First-principles data

Compound, Space group, System, observed, Theory, Remark, Result
tetragonal Ag₃InAl₂Se₆, I4̄, at p = 2 GPa, -, DFT (PBEsol), -, hole conductivity effective mass (directional harmonic mean) 0.269 m₀
hexagonal MgTa₂B₆, P6/mmm, -, -, PET-OMat-S (machine-learned potential), -, K_0 245 GPa
hexagonal SnZn₂F₆, P6̄2m, -, -, DFT (r2SCAN), -, electron band mass 0.49 m₀
tetragonal SiGe₉, I4̄m2, -, -, GFN1-xTB (tight binding), -, average volume per atom 24.1 Å³ per atom
ZrSn2Se6, P-31c, -, -, r2SCAN+D3(BJ), -, average volume per atom 26.5 Å³ per atom
Hf5Rh, C2/m, on the lattice of Ta5Rh, -, DFT (r2SCAN), -, electronic DOS in a window of about ±0.2 eV centered on the Fermi energy 1.069 states/eV per atom
stannite Cu2ZnGeS4, I-42m, +4.5% shear strain between [001] and [100], "unstrained Cu2ZnGeS4 (stannite, I-42m): band gap 2.25 eV (300 K, direct)", revPBE0, -, computed E_g (direct) 2.359 eV; median optical transition energy E_med 7.243 eV
rhombohedral LaSiO, R3̄m, -, -, vdW-DF2, -, average volume per atom 21.8 Å³ per atom
InGa3AsSb3, Pmm2, on the lattice of InAl3AsSb3, -, hybrid DFT (HSE06), -, computed energy gap 0.43 eV
tetragonal RbCuC₂, P4₂/mmc, -, -, PBEsol+D3, -, computed energy gap 1.76 eV
trigonal CsScMnCl₆, P312, -, -, DFT (PBEsol), -, highest spin moment of any atom 4.406 μ_B
cubic Cs₂PdF₆, Fm3̄m, -, -, DFT (PBEsol), without LO-TO splitting, highest Γ-point phonon frequency 586 cm⁻¹